Simulation summary

Task: estimate the transition-state theory on rev-vdW-DF2//r2SCAN+rVV10 result for the reaction acetone → C3H6O(CH3)* (in which the surface's Si-C bond parts, with what it took from the surface in brackets) on methylated amorphous SiO2 with 2.8 Si-CH3/nm² and 1.4 OH/nm² (model of SiOCH) (A = 1.45 nm², P = 10 Pa) (remark: this method missed its lab check on sticking probabilities; one patch of a glass that a learned potential made; the slab may have a lower form; with estimated vibrations).
Answer: log10 of the forward rate constant from the adsorbed state (s⁻¹) at 250 °C -15.8

Q: What does transition-state theory on optB88-vdW//r2SCAN+rVV10 give for the reaction [C6H17N2Si]* + Mo(cht)(CO)3 → [C6H17N2Si]Mo(cht)(CO)2* + CO (Mo(cht)(CO)3 = tricarbonyl(cycloheptatriene)molybdenum) at a full inhibitor layer of bis(dimethylamino)dimethylsilane (bound by SiMe2(NMe2)2 → SiC6H17N2* + ½ H2; 2.0 per nm²) on pristine Mo(110) (A = 1.54 nm², P = 10 Pa) (remark: not checked against measurements; an unconfirmed saddle; with estimated vibrations)?
A: The log10 of the forward rate constant from the adsorbed state (s⁻¹) at 250 °C is -5.9.

Task: estimate the transition-state theory on optB88-vdW//r2SCAN+rVV10 result for the reaction HfCpCl3 → C5H4Cl3Hf* + H* (by C-H scission; HfCpCl3 = trichloro(cyclopentadienyl)hafnium) at a full inhibitor layer of butanethiol (bound by BuSH → C4H9S* + ½ H2; 5.7 per nm²) on bare Ru(0001) (1.57 nm² cell, gas at 10 Pa) (remark: not checked against measurements; from a constrained structure, not a true saddle; the inhibitors move aside, over an unknown barrier; with estimated vibrations).
Answer: log10 of the forward rate constant from the adsorbed state (s⁻¹) at 250 °C -42.4

Task: estimate the transition-state theory on optB88-vdW//r2SCAN+rVV10 result for the reaction PCl3 → PCl2* + Cl* on H-capped silicon (100)-(2×1) surface, one H on each atom of the dimers (A = 1.18 nm², P = 10 Pa) (remark: r2SCAN+rVV10 missed its lab check on sticking probabilities; with estimated vibrations).
Answer: log10 of the forward rate constant from the adsorbed state (s⁻¹) at 250 °C -2.9

Task: estimate the transition-state theory on ωB97M-V//r2SCAN+rVV10 result for the reaction O-H* + Ru(EtCp)2 → O-Ru(EtCp)* + EtCpH (Ru(EtCp)2 = bis(ethylcyclopentadienyl)ruthenium) at a full inhibitor layer of acetylacetone (enol) (bound by Hacac + OH* → C5H7O2* + H2O; 3.6 per nm²) on amorphous Al2O3 with 7.2 OH per nm² (1.11 nm² cell, gas at 10 Pa) (remark: not checked against measurements; crowded by its periodic images; from a constrained structure, not a true saddle; one patch of a glass that a learned potential made; the slab has a lower form; with estimated vibrations).
Answer: log10 of the forward rate constant from the adsorbed state (s⁻¹) at 250 °C -34.0

Q: What does transition-state theory on rev-vdW-DF2//r2SCAN+rVV10 give for the reaction HfCp(NMe2)3 → Hf(C5H5)(NMe2)2* + NMe2* (opening one of the surface's Si-N bonds; HfCp(NMe2)3 = (cyclopentadienyl)tris(dimethylamido)hafnium) on F/NH-terminated amorphous Si3N4 (4.3 F nm⁻², 4.3 NH nm⁻²) (A = 1.16 nm², P = 10 Pa) (remark: this method missed its lab check on sticking probabilities; a higher saddle may lie on the way; crowded by its periodic images; its edge-sharing tetrahedra may be unusually reactive; one patch of a glass that a learned potential made; the adsorbed molecule has a nearly broken bond; the saddle covers only part of the step; the slab has a lower form; with estimated vibrations)?
A: The log10 of the forward rate constant from the adsorbed state (s⁻¹) at 250 °C is 10.1.

Q: What does transition-state theory on optB88-vdW//r2SCAN+rVV10 give for the reaction Ru(tmm)(CO)3 → Ru(tmm)(CO)2* + CO* (Ru(tmm)(CO)3 = tricarbonyl(trimethylenemethane)ruthenium) at a full inhibitor layer of butylphosphonic acid (bound by BuPO3H2 → PC4H10O3* + ½ H2; 5.6 per nm²) on clean (100) surface of TiN (A = 1.78 nm², P = 10 Pa) (remark: not checked against measurements; a surface atom is drawn up, over an unknown barrier; from a constrained structure, not a true saddle; its electronic state is in doubt; with estimated vibrations)?
A: The log10 of the forward rate constant from the adsorbed state (s⁻¹) at 250 °C is -90.3.

Task: estimate the transition-state theory on optB88-vdW//r2SCAN+rVV10 result for the reaction Hf(OtBu)4 → Hf(OtBu)3* + OtBu* (Hf(OtBu)4 = tetrakis(tert-butoxo)hafnium) at a full inhibitor layer of 3-hexyne (bound by hexyne → C6H9* + ½ H2; 3.4 per nm²) on pristine W(110) (A = 1.48 nm², P = 10 Pa) (remark: not checked against measurements; a surface atom is drawn up, over an unknown barrier; from a constrained structure, not a true saddle; with estimated vibrations).
Answer: log10 of the forward rate constant from the adsorbed state (s⁻¹) at 250 °C -40.2

Task: estimate the transition-state theory on optB88-vdW//r2SCAN+rVV10 result for the reaction Zr(NMe2)4 → Zr(NMe2)3* + NMe2* (Zr(NMe2)4 = tetrakis(dimethylamido)zirconium) at a full inhibitor layer of acetic acid (bound by AcOH + OH* → C2H3O2* + H2O; 4.5 per nm²), less one molecule per cell, on hydroxylated m-ZrO2(-111) with 4.5 × 10¹⁴ bridging OH/cm² (A = 1.33 nm², P = 10 Pa) (remark: not checked against measurements; from a constrained structure, not a true saddle; with estimated vibrations).
Answer: log10 of the forward rate constant from the adsorbed state (s⁻¹) at 250 °C -1.2

Q: What does transition-state theory on rev-vdW-DF2//r2SCAN+rVV10 give for the reaction [C5H13O2Si]* + Ru(EtCp)2 → EtCp* + [C5H13O2Si]Ru(EtCp)* (Ru(EtCp)2 = bis(ethylcyclopentadienyl)ruthenium) at a full inhibitor layer of trimethoxy(propyl)silane (bound by Si(nPr)(OMe)3 + H* → SiC5H13O2* + CH4O; 2.5 per nm²) on a-HfO2 (6.7 OH/nm²) (A = 1.19 nm², P = 10 Pa) (remark: not checked against measurements; from a constrained structure, not a true saddle; one patch of a glass that a learned potential made; with estimated vibrations)?
A: The log10 of the forward rate constant from the adsorbed state (s⁻¹) at 250 °C is -36.6.

Q: What does transition-state theory on rev-vdW-DF2//r2SCAN+rVV10 give for the reaction Ge2H6 → GeH3* + GeH3* on p(2×2) asymmetric-dimer structure of clean Ge(100) (A = 1.28 nm², P = 10 Pa) (remark: this method missed its lab check on sticking probabilities; a lower path may exist; with estimated vibrations)?
A: The log10 of the forward rate constant from the adsorbed state (s⁻¹) at 250 °C is 5.7.

Task: estimate the transition-state theory on optB88-vdW//r2SCAN+rVV10 result for the reaction Ru(EtCp)2 → C14H17Ru* + H* (by C-H scission; Ru(EtCp)2 = bis(ethylcyclopentadienyl)ruthenium) on amorphous WO3 surface bearing 4.1 OH groups per square nanometer, a model of the native oxide on W metal (A = 1.46 nm², P = 10 Pa) (remark: r2SCAN+rVV10 missed its lab check on sticking probabilities; a higher saddle may lie on the way; an unconfirmed saddle; an upper limit; one patch of a glass that a learned potential made; with estimated vibrations).
Answer: log10 of the forward rate constant from the adsorbed state (s⁻¹) at 250 °C -2.6